Calculated properties

| Compound | Symmetry | Method | Crystal density [g/cm^3] | Energy relative to competing phases [meV atom⁻¹] | Energy of cohesion [eV per atom] | Total density of states (TDOS) at EF [per eV per atom] |
|---|---|---|---|---|---|---|
| Ca₂CuZn | Amm2 | r2SCAN | 3.48 | 2 | 2.56 | 0.62 |